Calculated properties

orthorhombic Li2RbTlTeSe (Pmm2), superlattice with a 3 + 3 repeat; MACE-MPA-0 (machine-learned potential); modulus of rigidity (Hill average): 4.91 GPa; Hill-averaged Young's modulus: 13.44 GPa; VRH Poisson's ratio: 0.368; polycrystalline longitudinal sound velocity: 2.207 km/s; shear sound speed (polycrystalline): 1.008 km/s; elastic Debye temperature θD: 109.8 K
tetragonal NiPt2Ta (I4/mmm); RPA@r²SCAN; E_form: -0.67 eV atom⁻¹
monoclinic Al2SeSBr2 (Pm); r²SCAN+D3(BJ); E_onset (α = 10 μm⁻¹): 4.858 eV; optical reflectivity at a wavelength of 589 nm: 13.42 %; index of refraction at 589 nm: 2.156; k (589 nm): 0.000; index of refraction at 193 nm: 2.415; k (193 nm): 1.673
tetragonal Al3CuAg2WMo (P4mm), superlattice with a 1 + 1 repeat; PET-MAD-S 1.6 (machine-learned potential); modulus of rigidity (Hill average): 53.37 GPa; Hill-averaged Young's modulus: 143.4 GPa; C11: 203.0 GPa; C12: 147.6 GPa; C13: 109.8 GPa; C33: 229.8 GPa
WVS4 (Cmm2); r²SCAN+D3(BJ); unit cell dimension a: 3.177 angstrom; lattice parameter b: 12.11 angstrom; lattice parameter c: 5.491 angstrom; density ρ: 5.705 g/cc; nearest-neighbor distance averaged over all atoms: 2.357 angstrom; mean interatomic distance between vanadium and its 6 nearest neighbouring atoms: 2.351 angstrom
Rb2SrCaAsP (Pmm2), 1 + 1 superlattice; r2SCAN; mean interatomic distance between phosphorus and its 4 nearest neighbouring atoms: 2.984 angstrom
tetragonal KBrF (I4/mmm); PBEsol; V/N: 23.4 Å³/atom
trigonal gadolinium indate (P3m1), superlattice with a 1 + 1 repeat; PBEsol; electron effective mass m*: 0.27 m₀
tetragonal Ba2KRbP2 (P-4m2), superlattice with a 2 + 2 repeat; PBEsol; V/N: 36.8 Å³/atom
Ir2GaSn (P-6m2); r2SCAN; V/N: 17.9 Å³/atom
In2Ga2PN2Sb (P-4), 2 + 2 superlattice; r2SCAN; density ρ: 5.939 g/cc; nearest-neighbor distance averaged over all atoms: 2.195 angstrom; unit cell dimension a: 5.401 angstrom; lattice parameter c: 10.54 angstrom; mean interatomic distance between indium and its 2 nearest neighbouring atoms: 2.210 angstrom; mean interatomic distance between gallium and its 2 nearest neighbouring atoms: 2.022 angstrom
orthorhombic RhNiY2 (Pmma), superlattice with a 1 + 1 repeat; PBEsol; V/N: 21.0 Å³/atom
hexagonal Ba2KCsSb2 (P-6m2), superlattice with a 2 + 2 repeat; HSEsol; elastic Debye temperature θD: 175.3 K
hexagonal IrCu3 (P63/mmc); OFR2; electronic DOS in a window of about ±0.4 eV centered on the Fermi energy: 0.913 states/eV per atom
monoclinic TiZrTe4 (C2/m); r²SCAN+D3(BJ); mean interatomic distance between zirconium and its 6 nearest neighbouring atoms: 2.876 angstrom
orthorhombic FeMnMo2V4 (Pmm2); SevenNet-0 (machine-learned potential); E_form: -0.16 eV atom⁻¹